First-principles data

r2SCAN meta-GGA gives orthorhombic AlGaPd₂Ca₂ (Ibam) an interband ε2 (0.5 eV) of 74, an interband ε2 (0.75 eV) of 43, an interband ε2 (1 eV) of 25, an interband ε2 (1.25 eV) of 13, an interband ε2 (1.5 eV) of 12 and an interband ε2 (2 eV) of 15. r2SCAN meta-GGA predicts that rhombohedral Al₂ZnAg₄ (R-3m) has a states at the Fermi level per eV per atom of its element (Ag 4d) of 0.055, a states at the Fermi level per eV per atom of its element (Zn 3d) of 0.009 and a states at the Fermi level per eV per atom of its element (Al 3p) of 0.47. r2SCAN+rVV10 predicts that C12H14Cl4N2O2U (P-1) has an energy of formation of -0.5 eV/atom. r2SCAN meta-GGA predicts that trigonal Fe₇Ti₅ (P-3m1) has a net moment of 0.8 μB/atom.